[harmonic transition-state theory on optB88-vdW//rev-vdW-DF2] the reaction Mo(CH2CHCH2)4* + H* → Mo(CH2CHCH2)3* + CH3CHCH2* on Mo(110) (remark: the same calculation in rev-vdW-DF2 missed its lab check on barriers; a lower path, on which other bonds change too, may exist; only an estimate, as no saddle converged; further bonds break past the saddle): log10 of the forward rate constant in s⁻¹ at 200 °C, per site at unit coverages = -3.0, log10 of the forward rate constant in s⁻¹ at 300 °C, per site at unit coverages = 0.0, log10 of the forward rate constant in s⁻¹ at 400 °C, per site at unit coverages = 2.2, log₁₀(k_−1/s⁻¹), reverse step, per site with θ = 1 for each reacting adsorbate, T = 300 °C = -30.2
[harmonic transition-state theory on RPBE//rev-vdW-DF2] the reaction C2H5* → C2H4* + H* on Ru(10-15): log10(k_f/s⁻¹) at 200 °C = 12.6, log10(k_f/s⁻¹) at 300 °C = 12.7, log10(k_f/s⁻¹) at 400 °C = 12.8, log₁₀(k_−1/s⁻¹), reverse step, per site with θ = 1 for each reacting adsorbate, T = 300 °C = 7.7